Within PBEsol on rescaled r2SCAN geometries (VASP), C interstitial at the (111) intrinsic stacking fault in cubic Ru (ruthenium) in Fm3̄m (remark: not checked against measurements) is found to have a segregation energy at the lowest-energy site in the fault (negative = bound) of 0.999 eV and a ΔE_seg (most favorable site near the fault, negative = segregation favored) of 0.094 eV.

Within PBEsol on r2SCAN geometries, Au-site Be at the energy barrier top for 1/6[112̄] shear on (111) in cubic Au (gold) in Fm3̄m (remark: not checked against measurements; a lower structure may be missing) is found to have an E_seg at the site nearest the fault plane, negative for binding of 0.020 eV.

Be_Al at the (101̄0) IDB* inversion domain boundary in hexagonal AlN (aluminum nitride) in P6₃mc (q = -1) was studied in DFT (r2SCAN) (remark: not checked against measurements), where its E_seg at the site nearest the fault plane, negative for binding equals -0.158 eV.

Within r2SCAN (VASP), selenium replacing arsenic at the intrinsic stacking fault on the (111) plane in cubic InAs (indium arsenide) in F4̄3m (q = +1) (remark: not checked against measurements; uncertain by about 0.005 eV from the potential step across the fault) is found to have a dopant segregation energy at the site closest to the fault plane, taken from the side of the polar fault with the lower dopant energy, negative values meaning segregation is favored of -0.001 eV and a dopant segregation energy at the most favorable site near the fault, taken from the side of the polar fault with the lower dopant energy, negative values meaning segregation is favored of -0.008 eV.